Computed values

rSCAN gives hexagonal O₂Ti (P6₂22) (remark: doubtful) a hole mass (harmonic mean over directions) of 1.735 m_e. When O2Ti (anatase, I41/amd) is measured, the hole mass is 0.8 m_e.
vdW-DF gives alpha-cristobalite SiO2 (P41212) an energy of formation of -2.70 eV/atom. As measured, it has a formation enthalpy of -909.5 kJ/mol (α-cristobalite, 298 K).
LDA gives Sr2CrPbO6 (Fm-3m) a density of states within about 0.2 eV of the Fermi level of 0.525 states/eV per atom, a spin polarisation near the Fermi level of 98.51 % and a largest spin moment on one atom of 1.799 μB.
HSEsol gives a freestanding sheet of BiSbSeTe₂ (+1% in-plane biaxial strain) a computed band gap of 1.01 eV.
PBEsol predicts that rhombohedral AlIn₃O₆ (R3) has a hole mass (harmonic mean over directions) of 3.032 m_e, a shear modulus (Hill average) of 75.65 GPa, a Young's modulus (Hill average) of 198.1 GPa, an elastic constant C11 of 313.0 GPa and an elastic constant C12 of 151.5 GPa.
LDA gives monoclinic AlNa₂O₄V (C2/m) (ferromagnetic order) a net moment of 0.25 μB/atom.
revPBE predicts that trigonal Al₂LaO₆Y (P3̄m1) has a mean electron mass of 0.41 m_e.
HSE06 predicts that tetragonal O₆PbSn₂Sr (P4/mmm) has a computed smallest direct gap of 4.056 eV.
LDA gives L12-ordered Fe₃Pt (remark: doubtful) a mean Fermi velocity of 2.747 10⁵ m/s.
HSE06@PBE gives tetragonal MoO₆W (I4/mmm) a computed band gap of 1.83 eV.
r2SCAN gives hexagonal Ni₆TaW (P6̄m2) a density of states within about 0.2 eV of the Fermi level of 0.583 states/eV per atom.
r2SCAN+D3(BJ) gives rhombohedral AlAs₄Ga₂In (R3m) a computed band gap of 0.76 eV.